DFT results

With DFT (r2SCAN), we obtain for Y$_{3}$InN$_{2}$ [P6$_{3}$/mmc, #194] (spin-orbit: if heavy) an electron-phonon resistivity at 300 K along the direction of highest conductivity of 22.86 μΩ-cm, an electrical resistivity anisotropy ratio (max/min) of 15.84, a ρ$_{ph}$(77 K) from Ziman's formula (r2SCAN, with any SOC correction) of 6.42 μΩ-cm, a d ln ρ$_{e}$-ph/dT at T = 300 K (r2SCAN, SOC-corrected where applicable) of 0.363 % per K, an electron Drude lifetime τ$_{D}$ at T = 300 K from r2SCAN, with spin–orbit correction if any of 9.7 fs and a Drude plasma energy at the r2SCAN level, with any correction for the spin-orbit interaction of 3.89 eV.